Computed values

Within DFT-r2SCAN, YPd2Zn4 [P42/mnm] is found to have a real part of the dielectric function at 633 nm of -8.6 and an imaginary permittivity ε″ at 633 nm of 16.
Zr$_{4}$RuPd [Cmmm] was studied in DFT-r2SCAN, where its real part of the dielectric function at 633 nm equals -1.6 and its imaginary permittivity ε″ at 633 nm equals 28.
Na$_{2}$ZnSn$_{3}$ [Cm] was studied in DFT-r2SCAN, where its real part of the dielectric function at 633 nm equals 9.1 and its imaginary permittivity ε″ at 633 nm equals 24.
La$_{7}$Zn$_{3}$N$_{2}$ [Cmmm] was studied in DFT-r2SCAN, where its real part of the dielectric function at 633 nm equals -6.7 and its imaginary permittivity ε″ at 633 nm equals 18.
Y$_{3}$Zn$_{7}$Ga$_{4}$ [C2/m] was studied in DFT-r2SCAN, where its real part of the dielectric function at 633 nm equals -3.7 and its imaginary permittivity ε″ at 633 nm equals 26.
CaMg$_{3}$Cu$_{8}$ [R3m] was studied in DFT-r2SCAN, where its real part of the dielectric function at 633 nm equals -14 and its imaginary permittivity ε″ at 633 nm equals 9.4.
GdCu$_{4}$Au [F$\bar{4}$3m] was studied in DFT-r2SCAN, where its real part of the dielectric function at 633 nm equals 8.5 and its imaginary permittivity ε″ at 633 nm equals 16.
Within DFT-r2SCAN, La2Pt6SnB [R-3m] is found to have a real part of the dielectric function at 633 nm of -1.1 and an imaginary permittivity ε″ at 633 nm of 26.
Pd$_{2}$Zn$_{3}$In [P6/mmm] was studied in DFT-r2SCAN, where its real part of the dielectric function at 633 nm equals -2.9 and its imaginary permittivity ε″ at 633 nm equals 9.3.
Within DFT-r2SCAN, ZrCoRhIn [F$\bar{4}$3m] is found to have a real part of the dielectric function at 633 nm of 12 and an imaginary permittivity ε″ at 633 nm of 17.
Sc$_{3}$Ru$_{2}$RhGa$_{3}$ [P$\bar{6}$2m] was studied in DFT-r2SCAN, where its real part of the dielectric function at 633 nm equals 1.4 and its imaginary permittivity ε″ at 633 nm equals 16.
VMo$_{2}$Si [Ama2] was studied in DFT-r2SCAN, where its real part of the dielectric function at 633 nm equals 6.0 and its imaginary permittivity ε″ at 633 nm equals 38.